tetragonal LaNi2Sn2 (P4/nmm) (structure optimized with r2SCAN) was studied in GGA-PBEsol, where its ballistic-limit conductance per cross-sectional area, current crossing the (001) plane equals 0.457 ×10¹⁵ S/m², its ballistic-limit conductance per cross-sectional area, current crossing the (100) plane equals 0.620 ×10¹⁵ S/m², its ballistic-limit conductance per cross-sectional area, current crossing the (110) plane equals 0.635 ×10¹⁵ S/m², its ballistic-limit conductance per cross-sectional area, current crossing the (101) plane equals 0.615 ×10¹⁵ S/m² and its ballistic-limit conductance per cross-sectional area, current crossing the (111) plane equals 0.626 ×10¹⁵ S/m².

tungsten (structure optimized with r2SCAN) was studied in r²SCAN, where its ballistic-limit conductance per cross-sectional area, current crossing the (001) plane equals 0.884 ×10¹⁵ S/m², its ballistic-limit conductance per cross-sectional area, current crossing the (110) plane equals 0.802 ×10¹⁵ S/m² and its ballistic-limit conductance per cross-sectional area, current crossing the (111) plane equals 0.844 ×10¹⁵ S/m².

Within r2SCAN + spin-orbit coupling, B2 NiAl (Pm-3m) (remark: not checked against measurements) is found to have a ballistic-limit conductance per cross-sectional area, current crossing the (001) plane of 0.983 ×10¹⁵ S/m², a ballistic-limit conductance per cross-sectional area, current crossing the (110) plane of 1.03 ×10¹⁵ S/m², a ballistic-limit conductance per cross-sectional area, current crossing the (111) plane of 1.08 ×10¹⁵ S/m² and an orientation-averaged ballistic conductance per unit area of 1.03 ×10¹⁵ S/m².

Within LAK, CaPd2Al3 (P6/mmm) (r2SCAN structure) is found to have a ballistic-limit conductance per cross-sectional area, current crossing the (0001) plane of 0.473 ×10¹⁵ S/m², a ballistic-limit conductance per cross-sectional area, current crossing the (10-10) plane of 0.351 ×10¹⁵ S/m², a ballistic-limit conductance per cross-sectional area, current crossing the (11-20) plane of 0.345 ×10¹⁵ S/m² and a ballistic-limit conductance per cross-sectional area, current crossing the (10-11) plane of 0.478 ×10¹⁵ S/m².

Within GGA-PBEsol, orthorhombic SrIrIn2 (Cmcm) (r2SCAN-optimized geometry with lattice parameters a < c < b) is found to have a ballistic-limit conductance per cross-sectional area, current crossing the (111) plane of 0.484 ×10¹⁵ S/m².

hexagonal LaAuGe (P6_3mc) (structure optimized with r2SCAN) was studied in r²SCAN, where its ballistic-limit conductance per cross-sectional area, current crossing the (0001) plane equals 0.0529 ×10¹⁵ S/m², its ballistic-limit conductance per cross-sectional area, current crossing the (10-10) plane equals 0.108 ×10¹⁵ S/m², its ballistic-limit conductance per cross-sectional area, current crossing the (11-20) plane equals 0.107 ×10¹⁵ S/m² and its ballistic-limit conductance per cross-sectional area, current crossing the (10-11) plane equals 0.102 ×10¹⁵ S/m².

B2 IrAl was studied in HSE (remark: not checked against measurements), where its ballistic-limit conductance per cross-sectional area, current crossing the (001) plane equals 0.287 ×10¹⁵ S/m², its ballistic-limit conductance per cross-sectional area, current crossing the (110) plane equals 0.278 ×10¹⁵ S/m², its ballistic-limit conductance per cross-sectional area, current crossing the (111) plane equals 0.278 ×10¹⁵ S/m² and its orientation-averaged ballistic conductance per unit area equals 0.279 ×10¹⁵ S/m².

orthorhombic HfCoAs (Pnma) (r2SCAN cell and atomic positions, with c > a > b) was studied in r²SCAN (remark: its Fermi surface is small, so slight doping could change this greatly), where its ballistic-limit conductance per cross-sectional area, current crossing the (111) plane equals 0.0454 ×10¹⁵ S/m².

hexagonal Mo5Ge3C (P6_3/mcm) (structure optimized with r2SCAN) was studied in GGA-PBEsol, where its ballistic-limit conductance per cross-sectional area, current crossing the (0001) plane equals 0.671 ×10¹⁵ S/m², its ballistic-limit conductance per cross-sectional area, current crossing the (10-10) plane equals 0.392 ×10¹⁵ S/m², its ballistic-limit conductance per cross-sectional area, current crossing the (11-20) plane equals 0.395 ×10¹⁵ S/m² and its ballistic-limit conductance per cross-sectional area, current crossing the (10-11) plane equals 0.577 ×10¹⁵ S/m².

Within LAK, K2Cu5Te5 (Cmcm) (r2SCAN structure, axes a < b < c) (remark: without dispersion, so weakly bound layers or chains may lie too far apart) is found to have a ballistic-limit conductance per cross-sectional area, current crossing the (001) plane of 0.0537 ×10¹⁵ S/m², a ballistic-limit conductance per cross-sectional area, current crossing the (100) plane of 0.275 ×10¹⁵ S/m², a ballistic-limit conductance per cross-sectional area, current crossing the (010) plane of 0.0163 ×10¹⁵ S/m², a ballistic-limit conductance per cross-sectional area, current crossing the (110) plane of 0.267 ×10¹⁵ S/m², a ballistic-limit conductance per cross-sectional area, current crossing the (101) plane of 0.270 ×10¹⁵ S/m² and a ballistic-limit conductance per cross-sectional area, current crossing the (011) plane of 0.0379 ×10¹⁵ S/m².

orthorhombic Pt3Ge2 (Cmcm) (r2SCAN-optimized geometry with lattice parameters a < c < b) was studied in r2SCAN + spin-orbit coupling, where its ballistic-limit conductance per cross-sectional area, current crossing the (001) plane equals 0.482 ×10¹⁵ S/m², its ballistic-limit conductance per cross-sectional area, current crossing the (100) plane equals 0.692 ×10¹⁵ S/m², its ballistic-limit conductance per cross-sectional area, current crossing the (010) plane equals 0.459 ×10¹⁵ S/m², its ballistic-limit conductance per cross-sectional area, current crossing the (110) plane equals 0.673 ×10¹⁵ S/m², its ballistic-limit conductance per cross-sectional area, current crossing the (101) plane equals 0.649 ×10¹⁵ S/m² and its ballistic-limit conductance per cross-sectional area, current crossing the (011) plane equals 0.477 ×10¹⁵ S/m².

rock-salt LuTe (Fm-3m) (r2SCAN structure) was studied in r2SCAN + spin-orbit coupling (remark: without dispersion, so weakly bound layers or chains may lie too far apart; the lattice has imaginary phonons at 295 K in one or more functionals), where its ballistic-limit conductance per cross-sectional area, current crossing the (001) plane equals 0.571 ×10¹⁵ S/m², its ballistic-limit conductance per cross-sectional area, current crossing the (110) plane equals 0.643 ×10¹⁵ S/m² and its ballistic-limit conductance per cross-sectional area, current crossing the (111) plane equals 0.679 ×10¹⁵ S/m².

orthorhombic ScPdSi (Pnma) (r2SCAN cell and atomic positions, with c > a > b) was studied in r²SCAN, where its ballistic-limit conductance per cross-sectional area, current crossing the (001) plane equals 0.280 ×10¹⁵ S/m², its ballistic-limit conductance per cross-sectional area, current crossing the (100) plane equals 0.306 ×10¹⁵ S/m², its ballistic-limit conductance per cross-sectional area, current crossing the (010) plane equals 0.613 ×10¹⁵ S/m², its ballistic-limit conductance per cross-sectional area, current crossing the (110) plane equals 0.537 ×10¹⁵ S/m², its ballistic-limit conductance per cross-sectional area, current crossing the (101) plane equals 0.313 ×10¹⁵ S/m² and its ballistic-limit conductance per cross-sectional area, current crossing the (011) plane equals 0.556 ×10¹⁵ S/m².

Within GGA-PBEsol, cubic Ni2ZrSn (Fm-3m) (structure optimized with r2SCAN) is found to have a ballistic-limit conductance per cross-sectional area, current crossing the (001) plane of 0.535 ×10¹⁵ S/m², a ballistic-limit conductance per cross-sectional area, current crossing the (110) plane of 0.548 ×10¹⁵ S/m² and a ballistic-limit conductance per cross-sectional area, current crossing the (111) plane of 0.573 ×10¹⁵ S/m².

Within LAK, cubic Ta3Sb (Pm-3n) (structure optimized with r2SCAN) is found to have a ballistic-limit conductance per cross-sectional area, current crossing the (001) plane of 0.235 ×10¹⁵ S/m², a ballistic-limit conductance per cross-sectional area, current crossing the (110) plane of 0.245 ×10¹⁵ S/m² and a ballistic-limit conductance per cross-sectional area, current crossing the (111) plane of 0.252 ×10¹⁵ S/m².

orthorhombic CaPdPb (Pnma) (r2SCAN cell and atomic positions, with c > a > b) was studied in r2SCAN + spin-orbit coupling, where its ballistic-limit conductance per cross-sectional area, current crossing the (001) plane equals 0.323 ×10¹⁵ S/m², its ballistic-limit conductance per cross-sectional area, current crossing the (100) plane equals 0.283 ×10¹⁵ S/m², its ballistic-limit conductance per cross-sectional area, current crossing the (010) plane equals 0.370 ×10¹⁵ S/m², its ballistic-limit conductance per cross-sectional area, current crossing the (110) plane equals 0.352 ×10¹⁵ S/m², its ballistic-limit conductance per cross-sectional area, current crossing the (101) plane equals 0.324 ×10¹⁵ S/m² and its ballistic-limit conductance per cross-sectional area, current crossing the (011) plane equals 0.369 ×10¹⁵ S/m².

Within GGA-PBEsol, Rb5Cd2Tl11 (Amm2) (r2SCAN structure, axes a < c < b) is found to have a ballistic-limit conductance per cross-sectional area, current crossing the (001) plane of 0.0407 ×10¹⁵ S/m², a ballistic-limit conductance per cross-sectional area, current crossing the (100) plane of 0.231 ×10¹⁵ S/m², a ballistic-limit conductance per cross-sectional area, current crossing the (010) plane of 0.0517 ×10¹⁵ S/m², a ballistic-limit conductance per cross-sectional area, current crossing the (110) plane of 0.221 ×10¹⁵ S/m², a ballistic-limit conductance per cross-sectional area, current crossing the (101) plane of 0.213 ×10¹⁵ S/m² and a ballistic-limit conductance per cross-sectional area, current crossing the (011) plane of 0.0447 ×10¹⁵ S/m².

cubic Li2AuGa (F-43m) was studied in r2SCAN + spin-orbit coupling (remark: not checked against measurements), where its ballistic-limit conductance per cross-sectional area, current crossing the (001) plane equals 0.825 ×10¹⁵ S/m², its ballistic-limit conductance per cross-sectional area, current crossing the (110) plane equals 0.810 ×10¹⁵ S/m², its ballistic-limit conductance per cross-sectional area, current crossing the (111) plane equals 0.828 ×10¹⁵ S/m² and its orientation-averaged ballistic conductance per unit area equals 0.820 ×10¹⁵ S/m².

Sr3Sn5 (Cmcm) (r2SCAN structure, axes b < a < c) was studied in LAK, where its ballistic-limit conductance per cross-sectional area, current crossing the (001) plane equals 0.261 ×10¹⁵ S/m², its ballistic-limit conductance per cross-sectional area, current crossing the (100) plane equals 0.176 ×10¹⁵ S/m², its ballistic-limit conductance per cross-sectional area, current crossing the (010) plane equals 0.239 ×10¹⁵ S/m², its ballistic-limit conductance per cross-sectional area, current crossing the (110) plane equals 0.236 ×10¹⁵ S/m², its ballistic-limit conductance per cross-sectional area, current crossing the (101) plane equals 0.216 ×10¹⁵ S/m² and its ballistic-limit conductance per cross-sectional area, current crossing the (011) plane equals 0.253 ×10¹⁵ S/m².

Within LAK, orthorhombic YAu3 (Pmmn) (r2SCAN-optimized geometry with lattice parameters a < c < b) is found to have a ballistic-limit conductance per cross-sectional area, current crossing the (001) plane of 0.366 ×10¹⁵ S/m², a ballistic-limit conductance per cross-sectional area, current crossing the (100) plane of 0.411 ×10¹⁵ S/m², a ballistic-limit conductance per cross-sectional area, current crossing the (010) plane of 0.454 ×10¹⁵ S/m², a ballistic-limit conductance per cross-sectional area, current crossing the (110) plane of 0.430 ×10¹⁵ S/m², a ballistic-limit conductance per cross-sectional area, current crossing the (101) plane of 0.412 ×10¹⁵ S/m² and a ballistic-limit conductance per cross-sectional area, current crossing the (011) plane of 0.422 ×10¹⁵ S/m².

Within GGA-PBEsol, cementite-type Pd3Si (structure optimized with r2SCAN, axes chosen so that b > a > c) is found to have a ballistic-limit conductance per cross-sectional area, current crossing the (001) plane of 0.216 ×10¹⁵ S/m², a ballistic-limit conductance per cross-sectional area, current crossing the (100) plane of 0.231 ×10¹⁵ S/m², a ballistic-limit conductance per cross-sectional area, current crossing the (010) plane of 0.261 ×10¹⁵ S/m², a ballistic-limit conductance per cross-sectional area, current crossing the (110) plane of 0.248 ×10¹⁵ S/m², a ballistic-limit conductance per cross-sectional area, current crossing the (101) plane of 0.236 ×10¹⁵ S/m² and a ballistic-limit conductance per cross-sectional area, current crossing the (011) plane of 0.236 ×10¹⁵ S/m².

V2Al5Ge5 (Cmcm) (r2SCAN structure, axes a < c < b) was studied in r2SCAN + spin-orbit coupling, where its ballistic-limit conductance per cross-sectional area, current crossing the (001) plane equals 0.284 ×10¹⁵ S/m², its ballistic-limit conductance per cross-sectional area, current crossing the (100) plane equals 0.196 ×10¹⁵ S/m², its ballistic-limit conductance per cross-sectional area, current crossing the (010) plane equals 0.248 ×10¹⁵ S/m², its ballistic-limit conductance per cross-sectional area, current crossing the (110) plane equals 0.212 ×10¹⁵ S/m², its ballistic-limit conductance per cross-sectional area, current crossing the (101) plane equals 0.222 ×10¹⁵ S/m² and its ballistic-limit conductance per cross-sectional area, current crossing the (011) plane equals 0.274 ×10¹⁵ S/m².

Within r²SCAN, orthorhombic Au2Al (Pnma) (r2SCAN cell and atomic positions, with c > a > b) is found to have a ballistic-limit conductance per cross-sectional area, current crossing the (111) plane of 0.551 ×10¹⁵ S/m².

Within LAK, orthorhombic La2Ir3Ge5 (Ibam) (structure optimized with r2SCAN, axes chosen so that b > a > c) is found to have a ballistic-limit conductance per cross-sectional area, current crossing the (111) plane of 0.229 ×10¹⁵ S/m².

Within r2SCAN + spin-orbit coupling, CaPtIn2 (Cmcm) (r2SCAN structure, axes a < c < b) is found to have a ballistic-limit conductance per cross-sectional area, current crossing the (111) plane of 0.466 ×10¹⁵ S/m².

InMo6Se8 Chevrel phase (structure optimized with r2SCAN) was studied in r²SCAN, where its ballistic-limit conductance per cross-sectional area, current crossing the (0001) plane equals 0.184 ×10¹⁵ S/m², its ballistic-limit conductance per cross-sectional area, current crossing the (10-10) plane equals 0.172 ×10¹⁵ S/m², its ballistic-limit conductance per cross-sectional area, current crossing the (11-20) plane equals 0.173 ×10¹⁵ S/m² and its ballistic-limit conductance per cross-sectional area, current crossing the (10-11) plane equals 0.176 ×10¹⁵ S/m².

Lu3Ge4 (Cmcm) (r2SCAN structure, axes a < b < c) was studied in r2SCAN + spin-orbit coupling, where its ballistic-limit conductance per cross-sectional area, current crossing the (001) plane equals 0.288 ×10¹⁵ S/m², its ballistic-limit conductance per cross-sectional area, current crossing the (100) plane equals 0.316 ×10¹⁵ S/m², its ballistic-limit conductance per cross-sectional area, current crossing the (010) plane equals 0.248 ×10¹⁵ S/m², its ballistic-limit conductance per cross-sectional area, current crossing the (110) plane equals 0.309 ×10¹⁵ S/m², its ballistic-limit conductance per cross-sectional area, current crossing the (101) plane equals 0.314 ×10¹⁵ S/m² and its ballistic-limit conductance per cross-sectional area, current crossing the (011) plane equals 0.250 ×10¹⁵ S/m².

γ-titanium aluminide (P4/mmm) (structure optimized with r2SCAN) was studied in r²SCAN, where its ballistic-limit conductance per cross-sectional area, current crossing the (001) plane equals 0.707 ×10¹⁵ S/m², its ballistic-limit conductance per cross-sectional area, current crossing the (100) plane equals 0.838 ×10¹⁵ S/m², its ballistic-limit conductance per cross-sectional area, current crossing the (110) plane equals 0.852 ×10¹⁵ S/m², its ballistic-limit conductance per cross-sectional area, current crossing the (101) plane equals 0.838 ×10¹⁵ S/m² and its ballistic-limit conductance per cross-sectional area, current crossing the (111) plane equals 0.853 ×10¹⁵ S/m².

cubic Li3Tl (Fm-3m) (structure optimized with r2SCAN) was studied in GGA-PBEsol, where its ballistic-limit conductance per cross-sectional area, current crossing the (001) plane equals 0.724 ×10¹⁵ S/m², its ballistic-limit conductance per cross-sectional area, current crossing the (110) plane equals 0.718 ×10¹⁵ S/m² and its ballistic-limit conductance per cross-sectional area, current crossing the (111) plane equals 0.734 ×10¹⁵ S/m².

Within LAK, orthorhombic TiIrSi (Pnma) (r2SCAN cell and atomic positions, with c > a > b) is found to have a ballistic-limit conductance per cross-sectional area, current crossing the (001) plane of 0.440 ×10¹⁵ S/m², a ballistic-limit conductance per cross-sectional area, current crossing the (100) plane of 0.362 ×10¹⁵ S/m², a ballistic-limit conductance per cross-sectional area, current crossing the (010) plane of 0.449 ×10¹⁵ S/m², a ballistic-limit conductance per cross-sectional area, current crossing the (110) plane of 0.406 ×10¹⁵ S/m², a ballistic-limit conductance per cross-sectional area, current crossing the (101) plane of 0.421 ×10¹⁵ S/m² and a ballistic-limit conductance per cross-sectional area, current crossing the (011) plane of 0.447 ×10¹⁵ S/m².

Ca7Tl3N2 (Cmmm) (r2SCAN structure, axes c < a < b) was studied in r2SCAN + spin-orbit coupling, where its ballistic-limit conductance per cross-sectional area, current crossing the (001) plane equals 0.377 ×10¹⁵ S/m², its ballistic-limit conductance per cross-sectional area, current crossing the (100) plane equals 0.244 ×10¹⁵ S/m², its ballistic-limit conductance per cross-sectional area, current crossing the (010) plane equals 0.109 ×10¹⁵ S/m², its ballistic-limit conductance per cross-sectional area, current crossing the (110) plane equals 0.241 ×10¹⁵ S/m², its ballistic-limit conductance per cross-sectional area, current crossing the (101) plane equals 0.338 ×10¹⁵ S/m² and its ballistic-limit conductance per cross-sectional area, current crossing the (011) plane equals 0.371 ×10¹⁵ S/m².

orthorhombic AuGa (Pnma) (r2SCAN cell and atomic positions, with c > a > b) was studied in GGA-PBEsol, where its ballistic-limit conductance per cross-sectional area, current crossing the (111) plane equals 0.573 ×10¹⁵ S/m².